Simulation summary

At the HSE06 on r2SCAN geometries level, an H atom (neighbours In at 1.87 Å (which has 4 O), Zn at 2.18 Å (3 O), In at 2.30 Å (5 O); nearest O at 2.73 and 2.73 Å) at an O vacancy holding one H (charge +1; as H on metal; the missing O was bonded to 3 In and 1 Zn; nearest metals In at 2.0 Å, In at 2.2 Å, Zn at 2.3 Å, In at 2.4 Å and Zn at 3.2 Å) in non-crystalline In–Ga–Zn oxide with [In]:[Ga]:[Zn] = 4:1:1 (remark: such values missed their lab check, which had only other elements; a learned potential made the glass) shows an electric quadrupole coupling constant C_Q of the ²H nucleus of 0.037 MHz and a quadrupolar asymmetry parameter ηQ of 0.40.
At the rev-vdW-DF2 level, the band of the skeletal bend at Mo bonded to three N and O (mixed with the skeletal bend at C bonded to three C and N; the lower in wavenumber of 2 such; 2 modes per cell) at the reacting site after the step O-H* + Mo(NtBu)2(NMe2)2 → O-Mo(NtBu)2(NMe2)* + HNMe2 on α-cristobalite SiO2(101) surface with 4.9 single silanol groups per nm² (1.6 nm² cell) (remark: such values missed their lab check in r2SCAN+rVV10; the product may have lower forms; less sure, as it couples to atoms that were held) shows a harmonic band position averaged over modes with intensities as weights of 513 cm^-1.